DFT results

CrCoIr2 intermetallic (space group No. 63) by r2SCAN+SOC -> magnetic anisotropy constant 1.29 MJ/m³, magnetic anisotropy energy 0.21 meV per magnetic atom